First-principles data

With RPBE//rev-vdW-DF2, we obtain for Ni(CH2CHCH2)2(ads) on (Al,Ni)-terminated NiAl(110) with CH3(ads) already present at 6.4 nm⁻² (A = 0.94 nm²) (remark: the same calculation in rev-vdW-DF2 missed its lab check on clean surfaces; it binds differently on the clean surface) a change in adsorbate binding energy from the clean surface (positive = weakened, negative = strengthened) of -0.22 eV.